Simulation summary

| Crystal | Symmetry | System | Method | Remark | Result |
|---|---|---|---|---|---|
| FeCoMnNi | Pmmm, orthorhombic | uniaxial strain ε = -1% along [100] | MEAM (force field) | - | V/N 11 Å3/atom |
| CSiO4 | F-43m, cubic | - | SevenNet-l3i5 (machine-learned potential) | - | G_Hill 71.83 GPa; E_VRH 192.4 GPa; elastic stiffness constant C11 252.8 GPa; elastic stiffness constant C12 173.0 GPa; elastic stiffness constant C44 106.4 GPa; polycrystalline Poisson's ratio ν (Hill average) 0.339 |
| TiN | - | - | LDA | - | DOS within ~0.2 eV of EF 0.422 states/eV per atom; mean magnitude of the group velocity on the Fermi surface 7.052 10⁵ m/s |
| ScAlN2 | R-3m | +2% uniaxial strain along [11-20] | r²SCAN | without LO-TO splitting | top zone-centre optical mode 695 cm^-1 |